Calculated properties

Within RPBE, the (307)[010] symmetric tilt boundary of C11b-WSi2 (remark: not checked against measurements) is found to have a grain-boundary energy, γ_GB of 1.569 J/m². the gas-phase dissociative ionization e⁻ + Mo(SiMe3)F5 → Mo(SiMe3)F4 + F⁺ + 2 e⁻ was studied in ωB97M-V//ωB97X-D3(BJ) (remark: not checked against measurements; the neutral has a lower form), where its minimum energy thermochemically required for the reaction at 0 K equals 21.06 eV. chlorine substituting for oxygen in amorphous indium gallium zinc oxide (In:Ga:Zn = 1:1:4) (at an O site originally bonded to Zn at 1.91 Å, Zn at 1.92 Å, In at 2.08 Å, Fermi level at the conduction band minimum, against ½Cl2 and ½O2) was studied in DFT-r2SCAN (remark: a learned potential made the glass; not checked against measurements; one site in one model; includes a lasting rearrangement of the glass), where its E_form, charge state -1 equals 2.13 eV. Within r2SCAN+rVV10, the reaction CH3* + H* → CH4(g) (recombinative desorption) at the two atoms of one dimer (Si-CH3 and Ge-H) on (001)-(2×1) surface of Si, clean away from the reaction site (2.36 nm² cell) (remark: not checked against measurements; other bonds change too; the surface rearranged as it relaxed) is found to have an E_rxn to fully separated products of 1.46 eV, a reaction energy to the adsorbed products, before desorption of 1.27 eV and a desorption energy of the gaseous product of 0.19 eV. A Zn atom (neighbours O at 1.96, 2.04, 2.12 and 2.19 Å; H at 1.70 Å; nearest metal Zn at 2.86 Å; 1.7 Å from the defect) at interstitial H (charge 0; as H on metal; nearest metals Zn at 1.7 Å, Zn at 1.7 Å, Zn at 2.6 Å, Zn at 3.3 Å and Ga at 3.4 Å) in In-Ga-Zn oxide (amorphous, 1:3:6 metal atomic ratio) was studied in LAK on r2SCAN geometries (remark: a learned potential made the glass; the structure isn't a minimum in HSE06; this form is never the stable one in HSE06), where its N_s↑ − N_s↓ in the atom's PAW sphere equals 0.008 electrons, its p spin population ρ_p inside the atom's PAW sphere equals 0.011 electrons and its atomic d spin population ρ_d within the PAW radius equals 0.023 electrons. Within DFT-HSE06, Al on Hf's site in a stack of amorphous HfO2 between Pt(111) electrodes (9.0 Å from the electrode's outer plane at interface 2, in the amorphous HfO2, at a site bonded to 7 O, 9.9×10¹³ per cm²) (remark: one site in one model; the defect moves or rebonds away from this site; includes a wider rearrangement of the stack; run without spin; a hybrid's energy for a metal is a doubtful reference; not checked against measurements) is found to have a formation energy with E_F pinned to the electrode's Fermi level, against fcc Al and hcp Hf of 3.97 eV. N2O adsorbed on the Ru(0001) surface at an ethylbenzene precoverage of 1.3 nm⁻² (1.59 nm² cell, PhEt: ethylbenzene) was studied in optB88-vdW//rev-vdW-DF2 (remark: the same calculation in rev-vdW-DF2 missed its lab check on clean surfaces), where its energy of adsorption (negative = exothermic) equals -1.45 eV. Within DFT-r2SCAN, an In atom (with a share of the trapped electrons; neighbours O at 2.14, 2.23 and 2.45 Å; H at 1.97 Å; nearest metal In at 3.24 Å; 1.52 Å from the defect) at an O vacancy holding one H (charge -1; as H on metal; the missing O was bonded to 3 In; nearest metals In at 1.5 Å, In at 2.1 Å, In at 2.4 Å, Zn at 2.4 Å and In at 3.6 Å) in non-crystalline In-Zn oxide of metal composition In:Zn = 2:1 (remark: a learned potential made the glass; it may ionize in a larger cell; metals trap two of the electrons, and in HSE06 such forms are almost never as stable as charge +1; includes a lasting rearrangement of the glass) is found to have a number of s electrons gained within the atom's sphere on introducing the defect of 0.14. Within ωB97M-V//ωB97X-D3(BJ), the gas-phase dissociative electron attachment e⁻ + Ir(chd) → Ir⁻ + chd (chd: 1,3-cyclohexadiene) (remark: not checked against measurements) is found to have a minimum energy thermochemically required for the reaction at 0 K of 0.69 eV. A Si atom (bonded to 3 H, and to 3 Cu of the surface) of intact adsorbed Si2H6 on Cu(111) (clean surface) (coverage 1.14 per nm²) was studied in r2SCAN ΔSCF on r2SCAN+rVV10 geometries (remark: not checked against measurements; partly dissociated, with a bond stretched by over 18%; at best metastable, as a reacted form is lower), where its vacuum-referenced Si 2p3/2 binding-energy shift (work function of the adsorbate-free surface added) vs. gas-phase Si2H6 (Si bonded to 3 H and Si) equals -1.71 eV, its initial-state term of ΔE_B(Si 2p3/2) relative to Si bonded to 3 H and Si in gaseous Si2H6 (adsorbate-free work function φ added to the surface E_B) equals 1.47 eV and its final-state contribution to the Si 2p3/2 core-level shift relative to Si bonded to 3 H and Si in gas-phase Si2H6 after adding the work function of the adsorbate-free surface equals -3.18 eV. Within r2SCAN+rVV10, the reaction Si-O + H2O → Si-OH + H-O of one molecule with one Si-O bond in Si28B6P4O75 glass (a borophosphosilicate with Si, B and P in the atomic proportions 14:3:2) (at one 1.62 Å bond picked for a low transition state, with the attacked Si bonded to 4 O, and the leaving O to 2 Si at an angle of 133° to the bond, at the transition state) (remark: the glass is a bond-switching model) is found to have a net Bader charge of the silicon atom under attack of 3.26 e, an AIM charge on the departing oxygen atom of -1.55 e, a q_Bader(O of the molecule) of -1.44 e and a Bader charge on the transferred H atom of 0.67 e. A Si atom (in C2H6NSi; bonded to N, and to 3 Ir of the surface) of reacted SiH3(NMe2) (split into C2H6NSi (on Ir) and 3 × H (on Ir)) on bare Ir(111) (coverage 0.98 per nm²) was studied in RPBE ΔSCF on r2SCAN+rVV10 geometries (remark: its lab check passed, but had no case like this; other products may be lower), where its Si 2p3/2 core-level binding energy relative to E_F (calibrated against one experimental peak) equals 100.05 eV. the gas-phase reaction SiH(OMe)3 → SiH(OMe)2 + OMe was studied in ωB97M(2)//PBE0-D3(BJ) (remark: not checked against measurements), where its ΔH_diss(298 K) of the bond equals 510.3 kJ/mol. The nickel interstitial in aluminum nitride (AlN) (charge +2, 2 unpaired electrons, no free-carrier scattering, 1e20 defects/cm³) was studied in HSE06 (partly with r2SCAN force constants) + T-matrix and Boltzmann transport (remark: the same calculation in r2SCAN missed its lab check on dopants that give free carriers; the defect's scattering is probably a little low; leaves out scattering by the defect's spin or reorientation), where its mean phonon-defect scattering rate τ⁻¹ at 2 THz from the force-constant perturbation V_K alone equals 0.13 ns⁻¹, its mean phonon-defect scattering rate τ⁻¹ at 3 THz from the force-constant perturbation V_K alone equals 0.74 ns⁻¹, its mean phonon-defect scattering rate τ⁻¹ at 4 THz from the force-constant perturbation V_K alone equals 2.6 ns⁻¹, its mean phonon-defect scattering rate τ⁻¹ at 6 THz from the force-constant perturbation V_K alone equals 47 ns⁻¹, its mean phonon-defect scattering rate τ⁻¹ at 8 THz from the force-constant perturbation V_K alone equals 100 ns⁻¹ and its mean phonon-defect scattering rate τ⁻¹ at 12 THz from the force-constant perturbation V_K alone equals 140 ns⁻¹. An O atom (bonded to 3 In and 1 Ga; 3.50 Å from the defect) at interstitial H (charge +1; as a hydroxyl; nearest metals In at 2.8 Å, Ga at 2.9 Å, In at 2.9 Å, In at 3.1 Å and In at 3.1 Å) in non-crystalline In-Ga oxide of metal composition In:Ga = 3:1 was studied in DFT-r2SCAN (remark: such values missed their lab check; a learned potential made the glass; includes a lasting rearrangement of the glass), where its C_Q (e²qQ/h) of ¹⁷O equals 2.40 MHz and its asymmetry η_Q of the quadrupole coupling tensor equals 0.76. a 6-atom Rh cluster on TiN(111), with a full layer of O in the places of the next N (lowest heaped or upright form) was studied in r2SCAN+rVV10 (remark: an idealized termination), where its d_min(Rh-Rh) in the cluster equals 2.32 angstrom, its minimum distance to surface O atoms equals 2.06 angstrom, its Bader charge transfer from the cluster to the support (positive when the cluster loses electrons) equals 1.25 e, its sum of the Hirshfeld spin moments of the cluster atoms equals 5.8 μB and its adhesion energy of the cluster to the support, without cluster relaxation energy (positive = attractive) equals 4.43 eV. the aqueous cleavage of the Si-N bond of Si(NH2)2(OH)-NHSiH3 (a cluster model of silicon nitride) by H2O2 (keeping its O-O bond) (3 further explicit waters, etchant at 1 mol/L, associative path) was studied in LC-ωPBE-D3(BJ)/SMD//B3LYP-D4 (remark: this method missed its lab check; in ωB97M-V/SMD it lies below a neighboring minimum, so is no barrier from that side), where its G(TS2) − G(separated reactants) for H transfer at 25 °C equals 18.4 kJ/mol. Within DFT-HSE06, carbon at the nitrogen position in h-boron nitride (P63/mmc, no. 194) (remark: a charge may not be stable; the host's gap may be too narrow; not checked against measurements) is found to have a (1+/0) thermodynamic transition level above the valence band edge of 0.11 eV and a (1+/0) thermodynamic transition level below the conduction band edge of 5.40 eV. The band of the scissor of AsH2 bonded to Si (one mode per cell) at the reacting site after the step AsH3(g) → AsH2* + H* (at two bonded surface atoms (bare Si and bare Si)) on otherwise H-covered Si(110) (1.3 nm² cell) was studied in DFT-PBEsol (remark: the product may have lower forms), where its harmonic vibrational wavenumber ν̃ equals 917 cm^-1. Within r2SCAN+rVV10, w-GaN:Y with Y at 33.3% of cation sites ((0001) film at -1% biaxial strain, one quasi-random Ga32Y16N48 cell, uniform polarization reversal through the layered hexagonal structure) is found to have a V‡ per cation site of 26.17 Å3, a c/a ratio at the transition state of 1.588 and a calculated band gap E_g (at the transition state) of 1.9 eV. a Si dangling bond (backed by three N) with added H near the interface of SiO2 on Si3N4 (model 2) (2.4 Å into the amorphous Si3N4 from interface 2) was studied in DFT-r2SCAN (remark: one site in one model; a lower structure may be missing; not checked against measurements), where its dissociation energy for release of a free H atom, defect charge q = 0 in both initial and final states equals 4.08 eV, its binding energy E_b referenced to an isolated H atom, positive for a bound state, for the Fermi level at the valence band maximum of amorphous Si3N4 equals 3.67 eV, its E_bind of H (isolated-atom reference, positive = stable against loss of the atom), E_F at mid-gap of amorphous Si3N4 equals 4.08 eV and its binding energy with respect to atomic H (positive = exothermic binding) at E_F = E_C of amorphous Si3N4 equals 2.50 eV. SrRu2Ge2 (I4/mmm, no. 139) (r2SCAN structure) was studied in r2SCAN + SOC + Boltzmann transport with a constant mean free path (remark: not checked against measurements), where its transverse orbital magnetoresistance ratio averaged over three axes for field times mean free path of 100 T nm equals 1.1 %, its transverse orbital magnetoresistance ratio averaged over three axes for field times mean free path of 1000 T nm equals 37 %, its longitudinal orbital MR ratio [ρ(B) − ρ(0)]/ρ(0) at Bℓ = 100 T nm, three-axis mean equals 0.15 % and its longitudinal orbital MR ratio [ρ(B) − ρ(0)]/ρ(0) at Bℓ = 1000 T nm, three-axis mean equals 4.8 %. Ge on Zr's site in monoclinic ZrO2 (P21/c) (in its lowest form at each charge) was studied in DFT-r2SCAN (remark: the supercell may bias an open shell's anisotropy; not checked against measurements), where its lowest eigenvalue of the elastic dipole tensor in charge state +1, with the Fermi level at the VBM (positive for lattice expansion) equals -13.8 eV, its middle principal elastic dipole moment at charge +1, Fermi level at VBM (sign convention: positive expands the crystal) equals -5.3 eV and its largest principal value of the elastic dipole tensor in charge state +1 with the Fermi level at the VBM (positive for lattice expansion) equals -0.3 eV. Within HSE06 on r2SCAN geometries, an additional rhodium atom in the amorphous InGaZnO4 matrix (Fermi level at mid-gap) (remark: not checked against measurements; a learned potential made the glass) is found to have a charge state with the lowest formation energy of 3 e. Within r2SCAN+rVV10, a Ta atom (bonded to 5 I) of gaseous tantalum pentaiodide (TaI5) (isolated molecule) is found to have a min. Ta-I bond distance of 2.65 angstrom and a longest Ta–I bond length of 2.71 angstrom. Ti on Mo's site in free-standing monolayer 2H-MoSe2 was studied in DFT-HSE06 (remark: a lower bound, as the guest's own compounds aren't counted; not checked against measurements), where its formation energy of the neutral defect (Mo-rich, Ti from hcp Ti) equals -0.30 eV and its formation energy of the neutral defect (Se-rich, Ti from hcp Ti) equals -2.61 eV. Within rev-vdW-DF2, an adlayer of HCOO on Mo(111) (1.2 nm² cell) is found to have a φ (coverage 0.8 nm⁻²) of 3.99 eV, an adsorbate Bader charge, averaged over the adlayer, at 0.8 adsorbates/nm² of -0.76 e, a φ (coverage 2.5 nm⁻²) of 3.56 eV, an adsorbate Bader charge, averaged over the adlayer, at 2.5 adsorbates/nm² of -0.77 e, a φ (coverage 5.0 nm⁻²) of 3.13 eV and an adsorbate Bader charge, averaged over the adlayer, at 5.0 adsorbates/nm² of -0.75 e. Within ωB97M-V with measured sublimation enthalpies and rev-vdW-DF2's formation energy of the solid, the reaction Ti(CH3)Cl3(g) + 4 Al(CH3)3(g) + 7/2 H2(g) → TiAl(s) + 3 Al(CH3)2Cl(g) + 7 CH4(g) (remark: this method missed its lab check) is found to have a heat of reaction at 298 K (ΔH) of -5.75 eV. H2 adsorbed on a full inhibitor layer of acetylacetone (enol) (bound by Hacac + NH2* → C5H7O2* + NH3; 3.4 per nm²) on a-Si3N4 with 4.3 NH2/nm² and 4.3 NH/nm² (1.16 nm² cell) was studied in transition-state theory on optB88-vdW//r2SCAN+rVV10 (remark: r2SCAN+rVV10 missed its lab check on layers' densities and losses; one patch of a glass that a learned potential made; the slab has a lower form), where its k_B T² d ln k_des/dT for molecular desorption at 250 °C equals 0.02 eV, its log10 of the first-order rate constant for molecular desorption in s⁻¹ at 150 °C equals 12.6, its log10 of the first-order rate constant for molecular desorption in s⁻¹ at 250 °C equals 12.6, its log10 of the first-order rate constant for molecular desorption in s⁻¹ at 350 °C equals 12.6 and its log10 of the first-order rate constant for molecular desorption in s⁻¹ at 450 °C equals 12.6. Within harmonic transition-state theory on rev-vdW-DF2, the reaction SiCl2I* → SiClI* + Cl* on Si-terminated ZrSi2(021) (axes c < a < b) (remark: this method missed its lab check on barriers; the barrier may be too low, as DFT didn't follow the whole path) is found to have a log10 of the rate constant of the forward reaction in s⁻¹ at 200 °C of 9.7, a log10 of the rate constant of the forward reaction in s⁻¹ at 300 °C of 10.1, a log10 of the rate constant of the forward reaction in s⁻¹ at 400 °C of 10.5 and a log10 of the backward rate constant in site⁻¹ s⁻¹ at 300 °C and unit coverages of 3.7. N on O's site in InGaZnO4 (P2/m) (Ga and Zn ordered in rows, charge 0, spin 1/2, on the O site with 2 Ga and 2 Zn at a mean 2.03 Å, about Cs symmetry, nucleus: N with 2 Ga at 1.92 Å and 1 Zn at 1.98 Å, part of the defect and with the most spin) was studied in r2SCAN on HSE06 geometries (remark: in a test radical the isotropic part was over 25% off the all-electron value), where its isotropic hyperfine parameter A_iso of ¹⁴N equals 58.5 MHz and its ¹⁴N dipolar HFCC A_dip (A∥ = A_iso + 2A_dip) equals 38.5 MHz. Within DFT-r2SCAN, wurtzite-structure Al0.75Sc0.25N containing 8.33 at.% magnesium and 8.33 at.% titanium relative to total cations (stress-free, one quasi-random Al28Sc12Ti4Mg4N48 cell, single domain) (remark: not checked against measurements) is found to have an e33 of 2.46 C m⁻², an e31 of -0.66 C m⁻², an e15 of -0.21 C m⁻² and a piezoelectric modulus e31,f of a laterally clamped film of -2.22 C m⁻².